Calculated properties

When Hf(OEt)4 adsorbed on W(110), with half a layer of O in threefold hollows (2×1) (molecular adsorbate, areal density 0.59 nm⁻²) is calculated with vdW-DF2, the shortest Hf(adsorbate)-O(surface) bond length is 2.19 angstrom.
When tetragonal (P42/nmc) HfO2 with Ni on 9.38% of the cation sites and compensating vacancies on 4.69% of the O sites (stress-free, one quasi-random Hf29Ni3O61 cell) is calculated with r²SCAN (remark: not checked against measurements; the tetragonal cell is distorted, and is tetragonal only on average), the shortest lattice parameter of the pseudocubic cell is 5.073 angstrom, the intermediate axis length of the pseudocubic unit cell is 5.073 angstrom and the max(apc, bpc, cpc) is 5.082 angstrom.
When a single Ir adatom on Rh(110) is calculated with r2SCAN+rVV10 (remark: this method missed its lab check on metal adatoms; functionals disagree on its spin; the slab's magnetism may be an artefact), the energy change on adsorbing an isolated atom on the surface (negative if bound) is -6.373 eV.
When a Sr dopant on a Hf site (Sr_Hf) in monoclinic hafnium dioxide (net spin moment: 1 μB for charge -1, 0 μB for charge -2) is calculated with HISS (remark: one charge is never the lowest (negative U); such values missed their lab check), the PL FWHM (0 K, electron capture, initial charge -1) is 0.65 eV.
We ran HSE on interstitial Sb (Sbᵢ) in aluminium nitride (lowest-energy structure on the migration pathway) (remark: depends on the cell's size; a rival form or path lies close; not checked against measurements) and found that its relaxation volume at charge -1, Fermi level at the top of the valence band is 28.9 Å3 and its Ω_rel for q = -1 with EF at the conduction-band minimum is 21.9 Å3.
When an O atom (bonded to 2 Si at 1.61 Å with an angle of 119°; 1.6 Å into the amorphous SiO2 from the interface) in a stack of SiO2 on GaN(1-100) is calculated with HSE06 ΔSCF (remark: atoms' shifts narrowly missed their lab check; one small model of the interface), the O 1s binding energy shift relative to the average inside the amorphous SiO₂ is -0.08 eV.
We ran r2SCAN+rVV10 on a free-standing (010) film of 3 cation layers cut from θ (C2/m) Al2O3 (indexed on a 11.8 × 2.9 × 5.6 Å cell, bare) (remark: not checked against measurements; the film left that phase as it relaxed, and what it became depends on the search) and found that its slab energy in excess of the bulk crystal divided by the total area of both surfaces is 1.559 J/m², its energy relative to the bulk α (corundum, R-3c) phase is 1116.2 meV per cation and its absolute vacuum-level difference between the two surfaces is 0.00 eV.
When gaseous MoI4 (name: molybdenum tetraiodide) is calculated with r2SCAN-D4//ωB97X-D3(BJ) (remark: not checked against measurements; probably a little low, as the bonds to iodine come out too short), the vertical electron affinity (VEA) is 2.21 eV and the negative-ion vertical detachment energy is 3.06 eV.
When the gas-phase dissociation ZnEt(tBu)⁺ → ZnEt⁺ + tBu is calculated with ωB97M-V//ωB97X-D3(BJ) (remark: not checked against measurements), the dissociation energy at 0 K is 1.86 eV.
When the bond scission of adsorbed CH₃NCH₂ that gives CH₃NCH* and H* on iridium (111) is calculated with harmonic transition-state theory on RPBE//rev-vdW-DF2, the log10 of the forward rate constant in s⁻¹ at 200 °C is 8.6, the log10 of the forward rate constant in s⁻¹ at 300 °C is 9.5, the log10 of the forward rate constant in s⁻¹ at 400 °C is 10.2, the base-10 logarithm of the per-site reverse rate constant in s⁻¹ at 300 °C and unit coverages is 4.3 and the log₁₀ of the surface reaction probability per collision from the gas phase at 300 °C is -2.1.
We ran transition-state theory on ωB97M-V//PBE0-D3(BJ) on the gas-phase reaction SiH3(NEt2) → SiH(NEt2) + H2 (remark: not checked against measurements) and found that its log10 k∞ (s⁻¹) at 200 °C is -14.7, its log10 k∞ (s⁻¹) at 300 °C is -9.8 and its log10 k∞ (s⁻¹) at 400 °C is -6.3.
When In4 cluster on H-terminated Si(111) (one H per top Si atom) (no reaction with the surface) is calculated with rev-vdW-DF2 (remark: the same calculation in r2SCAN+rVV10 missed its lab check; a larger cell may hold a lower, longer shape; rests on an intact structure that is metastable against reacting with the surface), the energy of the heaped or upright form less the flat-lying form is 0.34 eV.
We ran RPBE//r2SCAN+rVV10 on the reaction O-H* + (O)2Zr(NMe2)2* → (O)3Zr(NMe2)* + HNMe2 (later ligand exchange; following O-H* + Zr(NMe2)4 → O-Zr(NMe2)3* + HNMe2 and then O-H* + O-Zr(NMe2)3* → (O)2Zr(NMe2)2* + HNMe2; the grafted Zr is bonded to four O of the surface) on hydroxylated (1̄11) surface of monoclinic ZrO₂, bearing 4.5 bridging OH groups per square nanometre (periodic surface cell, 1.33 nm²) (remark: not checked against measurements; the initial surface has a lower form) and found that its reaction energy to separated products at the most favourable site found is -0.72 eV.
When the band of the Si-O stretch of O bonded to Hf and Si (mixed with the Hf-O stretch of O bonded to Hf and Si; one mode per cell) at the reacting site before the step Hf-O-H* + SiCl4 → Hf-O-SiCl3* + HCl (earlier: HfCl4 binds at O-H and loses Cl as HCl, then H2O replaces the grafted group's Cl with OH, releasing HCl (three times)) on α-cristobalite SiO₂(101) with a single-silanol density of 4.9 nm⁻² (supercell cross-section 1.6 nm²) is calculated with GGA-PBEsol (remark: such values missed their lab check in r2SCAN+rVV10), the ν̃_harm is 1036 cm^-1.
We ran LAK on Mg_Hf in a stack of (010)-oriented m-HfO₂ between (001)-oriented TiN electrodes with an O excess of 3.7 nm⁻² (in the m-HfO₂ dielectric, 3.2 Å from the terminating plane of the electrode at interface 1, first shell of 6 O, density per area 9.4×10¹³ cm⁻²) (remark: one site in one model; not checked against measurements) and found that its formation energy at the electrode's Fermi level (against hcp Mg and hcp Hf) is 1.77 eV.
We ran GGA-PBEsol on perovskite (SrTiO₃)_4 containing 1 substitutional Zr at Ti positions (P1 film in (110) orientation, strained -2% along both in-plane directions, a ≤ b in the pseudocubic basis) (remark: not checked against measurements; for one orientation of the dopants; omits the quantum motion that keeps real SrTiO3 non-polar; includes local shifts around the defects) and found that its mean polar displacement Δ_Ti along a is 0.064 angstrom, its mean polar displacement Δ_Ti along b is 0.062 angstrom and its average c-axis polar displacement of titanium atoms is 0.024 angstrom.